Simulation summary

Crystal; Space group; Functional; Result
monoclinic BaSrSn₂Se₄; #10; PET-OMat-S (machine-learned potential); bulk modulus B 44 GPa
ZrMoC2; R3m; mBEEF; electronic DOS in a window of about ±0.2 eV centered on the Fermi energy 0.058 states/eV per atom